Q: What does PBEsol on HSE06 geometries give for a nearest-neighbor Be_Ga–Mn_Ga pair in alpha-gallium nitride (charge -1, spin 2, about Cs symmetry, nucleus: Ga with 4 N at 1.93 to 1.95 Å, 3.19 Å from the atom with the most spin, mean of 2 alike)?
A: The quadrupole coupling eQVzz/h of ⁶⁹Ga is -5.28 MHz and the net spin on the atom (in its Voronoi cell) is 0.014 electrons.

Q: What does PBEsol on HSE06 geometries give for an Os_Ga center in monoclinic gallium oxide (charge +2, spin 3/2, on the Ga site with 6 O at a mean 2.00 Å, about Cs symmetry, nucleus: Ga with 6 O at 1.90 to 2.19 Å, 3.14 Å from the atom with the most spin, mean of 2 alike) (remark: the sign means little, as η is near 1)?
A: The quadrupole coupling eQVzz/h of ⁶⁹Ga is -14.0 MHz.